KBa3Ru2O9 [#164], phosphorus on the oxygen site (5-fold site), on 1 of 18 sublattice sites
functional: HSE06 hybrid DFT
remark: not the ground state; doubtful: it includes the strain energy of another functional's geometry
substitution energy: 3.6 eV